First-principles data

Task: estimate the LDA on r2SCAN+rVV10 geometries result for a freestanding AlN thin film with (10-10) orientation and 6 cation layers derived from the wurtzite structure (P63mc) (p(3×2), clean surfaces, 1 Lu on Al sites per 92 Å², dopants one cation layer below the surface) (remark: not checked against measurements).
Answer: solution energy (taking up rock-salt LuN and giving off wurtzite AlN) 1.379 eV per Lu and doping-induced shift of the dopant-side vacuum level relative to the far-side vacuum level -0.18 eV

Q: What does r2SCAN on r2SCAN+rVV10 geometries give for an isolated slab with 6 metal-atom layers built from bulk P21/c Hf₀.₅Zr₀.₅O₂ in the (001) orientation (Hf/Zr alternating planes, 2×1 cell, bare surfaces, 2 Lu_Hf and 1 V_O per 53 Å² cell, dopants in the central layers) (remark: not checked against measurements)?
A: The Lu dopant solution energy vs. bixbyite Lu₂O₃ taken in and monoclinic HfO₂ expelled is 0.583 eV per Lu.

Q: What does PBEsol on r2SCAN+rVV10 geometries give for a free-standing (100) slab of polar orthorhombic (Pca21) ZrO₂ with 6 cation layers (polar axis c, bare 1×2 supercell (51 Å²), 2 Lu_Zr and 1 V_O in the middle layers) (remark: not checked against measurements; the doped film is only metastable; includes a rearrangement of a face)?
A: The Lu dopant solution energy vs. bixbyite Lu₂O₃ taken in and monoclinic ZrO₂ expelled is 0.473 eV per Lu and the magnitude of the doping-induced change in the vacuum-level step is 0.26 eV.